DFT results

C15 W₂Hf; DFT-PBE; bulk elastic modulus 220 GPa